With r²SCAN+rVV10, we obtain for 193Ir Mössbauer spectroscopy of Ba3IrSr (space group Cc) a δIS (Ir, rel. to Ir metal) of 3.15 mm/s, an Ir Mössbauer ΔEQ of -1.06 mm/s, an EFG tensor eigenvalue Vzz for Ir of -6.39 ×10²¹ V/m² and an EFG asymmetry parameter η at the Ir site of 0.70.
Calculations on 193Ir Mössbauer spectroscopy of Ba6IrPd2 (space group Pnnm) with DFT (r2SCAN) yield a δIS (Ir, rel. to Ir metal) of 3.12 mm/s, an Ir Mössbauer ΔEQ of 0.71 mm/s, an EFG tensor eigenvalue Vzz for Ir of 4.58 ×10²¹ V/m² and an EFG asymmetry parameter η at the Ir site of 0.24.
Calculations on 193Ir Mössbauer spectroscopy of ErGeIr (space group Pnma) with DFT (r2SCAN) yield a δIS (Ir, rel. to Ir metal) of -0.01 mm/s, an Ir Mössbauer ΔEQ of 2.46 mm/s, an EFG tensor eigenvalue Vzz for Ir of 13.9 ×10²¹ V/m² and an EFG asymmetry parameter η at the Ir site of 0.96.
With DFT (r2SCAN), we obtain for the 193Ir Mössbauer spectrum of SnIrO4 (space group Cmmm) a δIS (Ir, rel. to Ir metal) of -1.03 mm/s, an Ir Mössbauer ΔEQ of -2.33 mm/s, an EFG tensor eigenvalue Vzz for Ir of -15.1 ×10²¹ V/m² and an EFG asymmetry parameter η at the Ir site of 0.13.